Relaxed structures from a DFT study of the reaction H2 → H* + H* (dissociative adsorption) on bare monoclinic WO3(001)

They can include metastable forms and reference structures, such as a clean host or a free molecule. Learned potentials proposed many of the starting structures, and made any amorphous part.

A slab (H2O96W32), relaxed in r2SCAN+rVV10 with the first 64 atoms held:
130
Lattice="10.4162 0 0 -0.0416 10.4161 0 0 0 32.5" pbc="T T F"
O 4.424 1.112 6
O 9.318 1.441 6.007
O 9.612 6.32 6
O 4.089 6.649 6.007
W 4.149 1.048 7.661
W 9.277 1.123 7.662
O 8.126 4.812 7.746
O 2.88 4.854 7.699
W 4.048 6.331 7.662
W 9.336 6.256 7.661
O 2.897 10.02 7.746
O 8.067 10.062 7.699
O 2.665 2.281 7.782
O 5.561 5.127 7.781
O 7.852 7.489 7.782
O 0.332 10.335 7.781
O 7.857 2.3 8.171
O 0.109 2.528 8.24
O 5.28 2.561 8.194
O 0.368 5.108 8.168
O 2.628 7.508 8.171
O 5.297 7.737 8.24
O 0.051 7.769 8.194
O 5.555 10.316 8.168
W 1.564 3.659 8.407
W 6.673 3.763 8.408
W 6.751 8.867 8.407
W 1.444 8.971 8.408
O 9.296 0.739 9.964
O 3.805 1.02 9.976
O 4.067 5.947 9.964
O 8.992 6.228 9.976
O 1.916 3.687 10.095
O 6.723 4.072 10.104
O 7.103 8.895 10.095
O 1.494 9.281 10.104
W 4.215 0.994 11.665
W 9.344 1.102 11.664
O 0.459 2.131 11.727
O 5.624 2.179 11.667
O 8.207 2.538 11.728
O 0.05 4.708 11.725
W 9.402 6.203 11.665
W 4.115 6.31 11.664
O 5.646 7.339 11.727
O 0.395 7.387 11.667
O 2.979 7.746 11.728
O 5.237 9.916 11.725
O 3.039 2.491 12.233
O 5.211 4.751 12.222
O 2.626 5.152 12.223
O 8.226 7.699 12.233
O -0.018 9.959 12.222
O 7.813 10.36 12.223
W 1.601 3.622 12.293
W 6.707 3.694 12.293
O 7.883 5.107 12.284
W 6.788 8.83 12.293
W 1.478 8.902 12.293
O 2.654 10.315 12.284
O 4.554 1.029 13.857
O 9.432 1.367 13.868
O 9.741 6.237 13.857
O 4.203 6.575 13.868
O 6.732 3.239 13.971
O 1.229 3.583 13.99
O 1.486 8.446 13.993
O 6.41 8.787 13.989
W 4.245 1.01 15.565
W 9.437 0.989 15.563
O 3.06 4.73 15.623
O 8.31 4.671 15.58
O 5.715 5.059 15.606
W 4.24 6.176 15.558
W 9.4 6.172 15.561
O 3.081 9.879 15.579
O 8.233 9.941 15.607
O 0.476 10.26 15.626
O 2.745 2.117 15.683
O 7.941 7.332 15.67
O 7.965 2.1 16.119
O 5.312 2.47 16.13
O 0.468 5.087 16.106
O 2.73 7.311 16.101
W 1.632 8.797 16.066
O 5.651 10.284 16.118
O 0.15 2.424 16.16
W 1.605 3.595 16.208
W 6.833 3.579 16.171
O 5.339 7.626 16.175
O 0.089 7.677 16.233
W 6.797 8.802 16.21
O 9.484 0.573 17.737
O 3.819 0.829 17.768
O 4.279 5.765 17.761
O 8.931 5.968 17.759
O 1.895 3.599 17.925
O 6.846 3.924 17.873
O 7.136 8.783 17.921
O 1.725 9.18 17.855
H 0.049 7.735 17.985
O 0.125 7.623 18.962
W 9.419 0.921 19.423
W 9.261 6.058 19.45
W 4.146 0.944 19.452
W 4.257 6.065 19.454
O 8.004 2.117 19.553
O 5.346 2.336 19.557
O 2.818 7.353 19.604
O 5.454 7.485 19.743
O 0.169 2.354 19.76
W 1.624 8.774 19.786
O 5.529 10.168 19.789
O 0.361 5.097 19.882
O 0.378 10.167 20
O 2.819 2.108 20.105
O 8.212 4.715 20.104
O 3.009 4.83 20.129
O 5.566 4.928 20.133
W 6.768 3.448 20.172
O 8.175 7.361 20.193
W 6.785 8.788 20.248
O 2.991 9.927 20.173
O 8.224 10.05 20.16
W 1.584 3.574 20.263
O 1.08 8.07 21.441
O 6.77 3.085 21.821
O 1.382 3.555 21.935
H 0.353 8.479 21.924
O 6.555 8.778 21.917

A slab (H2O96W32), relaxed in r2SCAN+rVV10 with the first 64 atoms held:
130
Lattice="10.4162 0 0 -0.0416 10.4161 0 0 0 32.5" pbc="T T F"
O 4.424 1.112 6
O 9.318 1.441 6.007
O 9.612 6.32 6
O 4.089 6.649 6.007
W 4.149 1.048 7.661
W 9.277 1.123 7.662
O 8.126 4.812 7.746
O 2.88 4.854 7.699
W 4.048 6.331 7.662
W 9.336 6.256 7.661
O 2.897 10.02 7.746
O 8.067 10.062 7.699
O 2.665 2.281 7.782
O 5.561 5.127 7.781
O 7.852 7.489 7.782
O 0.332 10.335 7.781
O 7.857 2.3 8.171
O 0.109 2.528 8.24
O 5.28 2.561 8.194
O 0.368 5.108 8.168
O 2.628 7.508 8.171
O 5.297 7.737 8.24
O 0.051 7.769 8.194
O 5.555 10.316 8.168
W 1.564 3.659 8.407
W 6.673 3.763 8.408
W 6.751 8.867 8.407
W 1.444 8.971 8.408
O 9.296 0.739 9.964
O 3.805 1.02 9.976
O 4.067 5.947 9.964
O 8.992 6.228 9.976
O 1.916 3.687 10.095
O 6.723 4.072 10.104
O 7.103 8.895 10.095
O 1.494 9.281 10.104
W 4.215 0.994 11.665
W 9.344 1.102 11.664
O 0.459 2.131 11.727
O 5.624 2.179 11.667
O 8.207 2.538 11.728
O 0.05 4.708 11.725
W 9.402 6.203 11.665
W 4.115 6.31 11.664
O 5.646 7.339 11.727
O 0.395 7.387 11.667
O 2.979 7.746 11.728
O 5.237 9.916 11.725
O 3.039 2.491 12.233
O 5.211 4.751 12.222
O 2.626 5.152 12.223
O 8.226 7.699 12.233
O -0.018 9.959 12.222
O 7.813 10.36 12.223
W 1.601 3.622 12.293
W 6.707 3.694 12.293
O 7.883 5.107 12.284
W 6.788 8.83 12.293
W 1.478 8.902 12.293
O 2.654 10.315 12.284
O 4.554 1.029 13.857
O 9.432 1.367 13.868
O 9.741 6.237 13.857
O 4.203 6.575 13.868
O 6.759 3.209 13.972
O 1.227 3.592 13.992
O 1.495 8.42 13.974
O 6.408 8.799 13.993
O 5.769 5.073 15.505
W 4.267 6.133 15.549
O 3.111 9.844 15.511
W 9.5 0.93 15.553
W 4.169 0.974 15.551
O 3.096 4.703 15.617
O 8.34 4.658 15.576
W 9.362 6.18 15.556
O 7.945 7.346 15.629
O 8.251 9.95 15.592
O 0.521 10.278 15.558
O 2.728 2.11 15.654
O 0.134 2.452 16.135
O 5.3 2.473 16.101
W 6.807 3.534 16.116
O 0.508 5.129 16.095
O 2.764 7.27 16.124
W 1.65 8.726 16.112
O 5.668 10.311 16.133
O 7.979 2.095 16.225
W 1.564 3.621 16.195
O 5.354 7.628 16.174
O 0.095 7.694 16.214
W 6.764 8.828 16.196
O 9.613 0.532 17.728
O 3.779 0.787 17.721
O 4.414 5.679 17.721
O 9.001 6.036 17.735
O 6.759 3.973 17.805
O 1.764 9.174 17.798
O 1.839 3.579 17.908
O 7.182 8.793 17.886
H 7.869 2.106 18.103
H 0.171 7.781 18.136
O 7.996 2.116 19.071
O 0.266 7.548 19.08
W 9.572 0.787 19.447
W 4.108 0.874 19.414
W 4.314 6.014 19.413
W 9.275 6.049 19.449
O 5.337 2.27 19.509
O 2.976 7.33 19.471
O 5.575 7.386 19.722
O 5.528 10.098 19.68
O 0.326 5.039 19.945
O 2.79 2.087 20.033
O 0.096 2.296 19.958
W 6.742 3.412 20.042
O 8.163 4.708 19.964
O 3.006 4.804 20.043
W 1.728 8.622 20.028
O 0.436 10.07 19.96
O 5.541 4.825 20.248
O 8.241 7.391 20.181
W 6.789 8.776 20.223
O 8.219 10.152 20.191
W 1.604 3.56 20.3
O 3.048 9.913 20.25
O 7.036 2.829 21.599
O 1.399 8.058 21.585
O 6.521 8.801 21.881
O 1.528 3.578 21.978
